First-principles data

compound & case & method & remark & result \\
\hline
Ni(CH2CHCH2)2* → Ni(CH2CHCH2)(CH2CHCH)* + H* on Ni/Si-terminated NiSi(111) & - & r2SCAN+rVV10//rev-vdW-DF2 & this method puts whole depositions too far uphill & energy of reaction with all species adsorbed separately -0.88 eV \\
bare Ru(0001) & reaction [C2H5O]* + Ru(dmbd)(CO)3 → [C2H5O]Ru(dmbd)(CO)2* + CO (Ru(dmbd)(CO)3 = tricarbonyl(2,3-dimethylbutadiene)ruthenium) at a full inhibitor layer of ethanol (bound by EtOH → C2H5O* + ½ H2; 5.7 per nm²), 1.57 nm² cell & r2SCAN+rVV10 & not checked against measurements; other bonds change too & reaction energy with the products still adsorbed, referenced to the separated reactants 0.78 eV \\
reaction Al(hfac)* → Al* + hfac* on Rh(211) & hfac: hexafluoroacetylacetonate & RPBE//rev-vdW-DF2 & this method puts whole depositions too far uphill & energy of reaction with all species adsorbed separately 1.49 eV \\
(101) surface of α-cristobalite SiO2 with 4.9 F/nm² & etch step (*O)3SiF + CF3(g) → (*O)2SiF• + *OCF3 (CF3• breaking the Si-O back bond, from the O side), cell area 1.63 nm² & HSE06-D3(BJ)//r2SCAN+rVV10 & not checked against measurements; other bonds change too & reaction energy relative to the separated reactants 0.81 eV \\
HCl(a) + O(a) → OH(a) + Cl(a) on Mo(321) & - & rev-vdW-DF2 & not checked against measurements & energy of reaction with all species adsorbed separately -1.99 eV \\
reaction IrO(MeCp)* → IrO* + (MeCp)* on Ir(211) & - & r2SCAN+rVV10//rev-vdW-DF2 & this method puts whole depositions too far uphill & energy of reaction with all species adsorbed separately -1.03 eV \\
hydroxylated m-ZrO2(-111) surface (4.5 bridging OH/nm²) & reaction O-H* + MoO2Cl2 → O-MoO2Cl* + HCl at a full inhibitor layer of trimethoxy(propyl)silane (bound by Si(nPr)(OMe)3 + H* → SiC5H13O2* + CH4O; 2.3 per nm²), less one molecule per cell,, supercell area of 1.33 nm² & optB88-vdW//r2SCAN+rVV10 & not checked against measurements & reaction energy with the products still adsorbed, referenced to the separated reactants -2.29 eV; ΔEr for non-interacting reactants going to non-interacting products -1.78 eV \\
reaction SiOH* → OH* + Si* on Si-terminated tetragonal MoSi2(112) & - & optB88-vdW//rev-vdW-DF2 & not checked against measurements; the surface itself rearranges & energy of reaction with all species adsorbed separately -0.58 eV \\
the reaction SiH2Cl2* → SiH2Cl* + Cl* on Si-terminated PtSi(011) (axes b < a < c) & - & optB88-vdW//rev-vdW-DF2 & not checked against measurements & energy of reaction with all species adsorbed separately -1.27 eV \\
elementary step AlCl3I* → AlCl2I* + Cl* on the Al-terminated (110) surface of γ-TiAl & - & RPBE//rev-vdW-DF2 & this method puts whole depositions too far uphill & energy of reaction with all species adsorbed separately -0.33 eV \\
the reaction SiCl2N(CH3)2* → SiClN(CH3)2* + Cl* on Si-terminated tetragonal WSi2(112) & - & optB88-vdW//rev-vdW-DF2 & not checked against measurements & energy of reaction with all species adsorbed separately -0.07 eV \\
bare TiN(100) & reaction Mo(C6H6)2 → C12H11Mo* + H* (by C-H scission, on the surface's metal atoms) at a full inhibitor layer of bis(dimethylamino)dimethylsilane (bound by SiMe2(NMe2)2 → SiC4H12N* + C2H6N*; 1.1 per nm²), 1.78 nm² cell & r2SCAN+rVV10 & not checked against measurements; a structure isn't fully relaxed & reaction energy with the products still adsorbed, referenced to the separated reactants 0.92 eV \\
amorphous Al2O3 with 7.2 OH per nm² & reaction BCl3 → BCl2* + Cl*, 1.11 nm² cell & ωB97M-V//r2SCAN+rVV10 & not checked against measurements; one patch of a glass that a learned potential made; other bonds change too; the slab has a lower form & reaction energy with the products still adsorbed, referenced to the separated reactants -1.61 eV \\
GaF3(01-12), fivefold site & ligand transfer F* + Al(CH3)3 → CH3* + AlF(CH3)2, which hands CH3 to a top Ga atom (originally bonded to 5 F), cell area 2.01 nm² & ωB97M-V//r2SCAN+rVV10 & not checked against measurements & energy change of reaction, separated reactants to products after desorption -0.59 eV; energy of the adsorbed product state with respect to the separated reactants -2.51 eV; desorption energy of the product molecule 1.92 eV \\
decomposition of adsorbed Al(acac)(N(CH3)2)2 to adsorbed Al(N(CH3)2)2 and adsorbed acetylacetonate on the Al/Rh-terminated (110) surface of RhAl & acac: acetylacetonate & rev-vdW-DF2 & this method puts whole depositions too far uphill & energy of reaction with all species adsorbed separately 0.37 eV \\
a-Al2SiO5 & reaction Al-O + HF → Al-F + H-O of one molecule with one Al-O bond, one typical bond, r = 1.75 Å, θ(Al–O–Al) = 93°/146° to it, nearest neighbors of attacked Al: 4 O, of leaving O: 3 Al & PBE0-D3(BJ) on r2SCAN+rVV10 geometries & the same calculation in r2SCAN+rVV10 missed its lab check on reaction energies; a learned potential made the glass; other bonds change too; the search is unsure in glasses with a metal & E(product) − E(empty glass) − E(free molecule) -0.52 eV \\
otherwise clean Si(001)-2x1 strained in plane by −1.5% & reaction H* + H* → H2(g) (recombinative desorption) at the two atoms of one dimer (Si-H and Si-H), surface supercell of 2.29 nm² & r2SCAN+rVV10 & not checked against measurements & ΔE_rxn (separated products) 2.06 eV; ΔEr to the adsorbed product state, prior to desorption 1.99 eV; desorption energy E_des (gaseous product) 0.07 eV \\
SiN(CH3)2* + H* → HN(CH3)2* + Si* step on the Si-terminated (10-12) facet of TaSi2 & - & RPBE//rev-vdW-DF2 & not checked against measurements & energy of reaction with all species adsorbed separately 0.13 eV \\
β-Si3N4(0001) with 6.0 surface NH2 and 6.0 surface NH species per square nanometre & reaction N-H* + MoCl5 → N-MoCl4* + HCl (first ligand exchange), surface supercell of 1.50 nm² & HSE06-D3(BJ)//r2SCAN+rVV10 with a ωB97M-V cluster correction & not checked against measurements; other bonds change too & energy change on going from the separated reactants to the separated products -2.34 eV \\
reaction Co(Me-amd)2* → Co(CH3NC(CH2)NCH3)(Me-amd)* + H* on Si-terminated CoSi2(111) & Me-amd: N,N'-dimethylacetamidinate & optB88-vdW//rev-vdW-DF2 & this method puts whole depositions too far uphill & energy of reaction with all species adsorbed separately -0.22 eV \\
hydroxylated wurtzite ZnO(0001), with 5.6 bridging OH per nm² & reaction OH* + CF3COOH → O2CCF3* + H2O (surface group's replacement), 1.08 nm² cell & HSE06-D3(BJ)//r2SCAN+rVV10 & not checked against measurements; the polar slab has an unscreened field & best-site reaction energy including product desorption, from separated reactants to separated products (best of the sites found) -1.44 eV \\
surface step CHCHCHCHCHO* + O* → CCHCHCHCHO* + OH* on the (111) face of nickel & - & optB88-vdW//rev-vdW-DF2 & not checked against measurements & energy of reaction with all species adsorbed separately 0.18 eV \\
H-covered 4H-SiC(000-1) with bilayer steps & reaction Cl(g) + H* → HCl(g) (abstraction by a radical) at a surface Si atom at a step's edge, 2.62 nm² cell & ωB97M-V//r2SCAN+rVV10 & not checked against measurements; a carrier lies partly on the slab's underside & energy change on going from the separated reactants to the separated products -0.47 eV \\
the reaction Si3H8* + Cl* → SiH3SiH2SiH2* + HCl* on Si-terminated C49-TiSi2(021) (axes a < c < b) & - & r2SCAN+rVV10//rev-vdW-DF2 & not checked against measurements; an adsorbate has partly split & energy of reaction with all species adsorbed separately 1.04 eV \\
the reaction Al(CH3)I2* → AlI2* + CH3* on Cu(111) & - & optB88-vdW//rev-vdW-DF2 & this method puts whole depositions too far uphill & energy of reaction with all species adsorbed separately 1.07 eV \\
the reaction AlH(CH3)Br* → AlHBr* + CH3* on Al-terminated Al3Ti(110) & - & RPBE//rev-vdW-DF2 & this method puts whole depositions too far uphill & energy of reaction with all species adsorbed separately 0.34 eV \\
amorphous MoO3 with 4.1 OH/nm² (model of the native oxide on Mo) & reaction O-H* + Hf(NMe2)4 → O-Hf(NMe2)3* + HNMe2 (Hf(NMe2)4 = tetrakis(dimethylamido)hafnium) at a full inhibitor layer of acetic acid (bound by AcOH + OH* → C2H3O2* + H2O; 4.1 per nm²), less one molecule per cell,, supercell area of 1.46 nm² & r2SCAN+rVV10 & not checked against measurements; a structure isn't fully relaxed; one patch of a glass that a learned potential made; the reference layer relaxed to a lower form & reaction energy with the products still adsorbed, referenced to the separated reactants -2.95 eV; ΔEr for non-interacting reactants going to non-interacting products -1.98 eV \\
W native oxide, modeled as a-WO3 with 4.1 OH/nm² & reaction aniline → NHPh* + H* (by N-H scission), supercell area of 1.46 nm² & r2SCAN+rVV10 & not checked against measurements; one patch of a glass that a learned potential made & reaction energy with the products still adsorbed, referenced to the separated reactants -0.45 eV \\
the reaction BOH* → OH* + B* on W(110) & - & rev-vdW-DF2 & not checked against measurements & energy of reaction with all species adsorbed separately 0.09 eV \\
C2H6* → C2H5* + H* on Ru/Si-terminated RuSi(110) with the CsCl structure & - & RPBE//rev-vdW-DF2 & not checked against measurements & energy of reaction with all species adsorbed separately 0.71 eV \\
dissociation of adsorbed SiH3CH3 to adsorbed SiH2CH3 and H on Sc/Si-terminated ScSi(010) (unit cell with c < a < b) & - & rev-vdW-DF2 & not checked against measurements; the program warned about an electronic state & energy of reaction with all species adsorbed separately -0.19 eV \\
a-HfSiO4 & reaction Hf-O + HCl → Hf-Cl + H-O of one molecule with one Hf-O bond, at one representative 2.11 Å Hf–O bond, attacked Hf coordinated by 6 O, leaving O by 1 Si and 2 Hf at 92° and 135° to that bond & rev-vdW-DF2 on r2SCAN+rVV10 geometries & the same calculation in r2SCAN+rVV10 missed its lab check on reaction energies; a learned potential made the glass; other bonds change too; the search is unsure in glasses with a metal; the attacked bond doesn't fully break & E(product) − E(empty glass) − E(free molecule) 0.86 eV \\